Computed values

- ordered Ge0.5Si0.5O2(010) slab in P21/c, film thickness 8.7 Å: PBEsol (remark: doubtful: it includes the strain energy of another functional's geometry) specific surface energy 1.1 J m⁻²
- Zr2CN in Pmmm, substitutional sulfur impurity at the nitrogen site (S_N), +3% biaxial strain in the (100) plane (cubic {110}), 1 in 8 substituted: r2SCAN substitution energy 1.3 eV